hybrid DFT (HSE06) run on Na2CdPb [F-43m], r2SCAN structure finished: ballistic conductance per unit area across the (001) plane = 0.129 ×10¹⁵ S/m², ballistic conductance per unit area across the (110) plane = 0.123 ×10¹⁵ S/m², ballistic conductance per unit area across the (111) plane = 0.121 ×10¹⁵ S/m²
PBEsol ΔSCF on r2SCAN+rVV10 geometries run on O-precovered Ru(0001) (0.25 ML, hcp sites, 2×2), Br atom (in Br2Si; bonded to Si, and to Ru of the surface) of reacted SiBr4 (split into Br2Si (on O and Ru) and 2 × Br (on Ru)), 0.99 nm⁻² coverage (remark: not checked against measurements; other products may be lower) finished: ΔEB(Br 3d5/2) relative to Si-bonded Br in SiBr₄ gas with the surface's pre-adsorption work function added = -2.24 eV
B2GP-PLYP-D3(BJ)//ωB97X-D3(BJ) run on the gas-phase dissociative ionization e⁻ + RuCl(OH) → RuCl + OH⁺ + 2 e⁻ (remark: not checked against measurements) finished: thermochemical threshold at 0 K = 16.71 eV
harmonic transition-state theory on RPBE//rev-vdW-DF2 run on the reaction MoO2Br2* + SiI3* → MoO2Br* + SiBrI3* on Si-terminated Mo3Si(110) (remark: a much lower path may exist; only an estimate, as no saddle converged) finished: log10 k_fwd (s⁻¹ per site, unit coverages) at 200 °C = 3.7, log10 k_fwd (s⁻¹ per site, unit coverages) at 300 °C = 5.3, log10 k_fwd (s⁻¹ per site, unit coverages) at 400 °C = 6.4, log10 of the backward rate constant in site⁻¹ s⁻¹ at 300 °C and unit coverages = 6.7